DFT results

Calculations on Ti2Co8Zn3InGa2 in #139 with r2SCAN yield a reflectivity R(λ = 589 nm) of 55.38 %, a refractive index at 589 nm of 3.750, a k at 589 nm of 3.325, a refractive index at 193 nm of 1.705 and a k at 193 nm of 1.889.

With revTPSS, we obtain for TiSi3O8 in P2/m (+0.5% biaxial strain in the (001) plane) a calculated minimum direct energy gap of 1.197 eV.